ideal β-cristobalite germanium dioxide, at 1.5 GPa; WC (remark: doubtful); harmonic average of the effective mass of holes over crystal directions 1.889 m_0
SnSi2O6 [C222], on the lattice of GeSi2O6; DFT-PBE (remark: doubtful); harmonic average of the effective mass of holes over crystal directions 2.763 m_0
scandium gallium oxide Sc3GaO6 [R3], +1.5% biaxial strain in the (11-20) plane; revTPSS (remark: doubtful); harmonic average of the effective mass of holes over crystal directions 1.326 m_0
Al4PAsSb2 [Cm]; DFT-PBEsol; harmonic average of the effective mass of holes over crystal directions 0.210 m_0
paraelectric antimony sulfoiodide [Pnma]; rev-vdW-DF2 (remark: doubtful); harmonic average of the effective mass of holes over crystal directions 0.594 m_0
strontium bismuth niobium oxide Sr2BiNbO6 [Amm2]; r2SCAN+rVV10; harmonic average of the effective mass of holes over crystal directions 1.292 m_0
Ge3SiO8 [R-3]; r2SCAN+D3(BJ) (remark: doubtful); harmonic average of the effective mass of holes over crystal directions 1.150 m_0
GeSiO4 [I-4m2], on the lattice of SnSiO4; DFT-PBEsol (remark: doubtful); harmonic average of the effective mass of holes over crystal directions 3.994 m_0
cadmium metastannate (CdSnO3) [C2/m], -3% biaxial strain in the (001) plane; DFT-PBEsol (remark: doubtful); harmonic average of the effective mass of holes over crystal directions 3.985 m_0
In2Ga2N3F3 [R3]; DFT (LDA) (remark: doubtful); harmonic average of the effective mass of holes over crystal directions 0.486 m_0
MgCdGeSiO6 [R3], +3% biaxial strain in the (0001) plane, other dimensions held; mBJ; harmonic average of the effective mass of holes over crystal directions 2.610 m_0
yttrium scandium gallium nitride YSc2GaN4 [P4/mmm], -0.75% biaxial strain in the (001) plane; DFT-PBE (remark: doubtful: the gap is so narrow that the bands may be inverted); harmonic average of the effective mass of holes over crystal directions 0.331 m_0
GeSi2N4 [Cc], -1% biaxial strain in the (001) plane; GFN1-xTB (tight binding) (remark: doubtful); harmonic average of the effective mass of holes over crystal directions 2.740 m_0
2H delafossite silver indium oxide, -1% biaxial strain in the (0001) plane; DFT-PBE (remark: doubtful: the gap is so narrow that the bands may be inverted); harmonic average of the effective mass of holes over crystal directions 1.748 m_0
lithium hafnium oxide Li8HfO6 [R-3]; LAK; harmonic average of the effective mass of holes over crystal directions 1.391 m_0
SbAlO3 [P4mm], at 0.5 GPa; rev-vdW-DF2; harmonic average of the effective mass of holes over crystal directions 0.444 m_0
MgV2O6 [C2/m], at 10 GPa; WC; harmonic average of the effective mass of holes over crystal directions 2.257 m_0
GeHf2O6 [C2], +3.6% biaxial strain in the (100) plane; DFT-PBE (remark: doubtful); harmonic average of the effective mass of holes over crystal directions 2.671 m_0
lead bismuth hafnium oxide PbBi2HfO6 [Pmm2]; DFT-PBEsol; harmonic average of the effective mass of holes over crystal directions 1.101 m_0
lithium niobium bismuth oxide Li2NbBiO6 [R3], -1.5% biaxial strain in the (0001) plane, other dimensions held; DFT-PBEsol; harmonic average of the effective mass of holes over crystal directions 1.913 m_0; elastic strain energy 4.779 meV atom⁻¹; average in-plane normal stress (+ tensile, − compressive) -3.884 GPa
Cd2SSe [R3m]; DFT-r2SCAN; harmonic average of the effective mass of holes over crystal directions 0.285 m_0
Ba2LaNbO6 [C2/m], -0.75% biaxial strain in the (010) plane; AM05 (remark: doubtful); harmonic average of the effective mass of holes over crystal directions 1.599 m_0
cesium copper titanium selenide Cs2Cu2TiSe4 [P42/mcm]; DFT-PBEsol (remark: doubtful); harmonic average of the effective mass of holes over crystal directions 1.159 m_0
AgNbO3 [Fd-3m]; DFT-r2SCAN (remark: doubtful); harmonic average of the effective mass of holes over crystal directions 1.091 m_0